Calculated properties

the gas-phase reaction [GaCl2(OAc)]2 → 2 GaCl2(OAc); a collision-limit estimate on r2SCAN-D4//PBE0-D3(BJ) (remark: not checked against measurements); log10 of an upper bound on the high-pressure rate constant in s⁻¹ (200 °C) 9.3; log10 of an upper bound on the high-pressure rate constant in s⁻¹ (300 °C) 11.3; log10 of an upper bound on the high-pressure rate constant in s⁻¹ (400 °C) 12.7
monoclinic HfO2 (P21/c), interstitial Mo, net spin 1 μB at charge +3 and 2 μB at charge +2, in a metastable form at charge +2; r2SCAN (remark: a lower electronic state was found; such barriers missed their lab check, and real ones can be far lower); classical capture barrier from the configuration-coordinate curves (electron capture at charge +3) 0.42 eV; Marcus capture barrier (electron capture at charge +3) 0.12 eV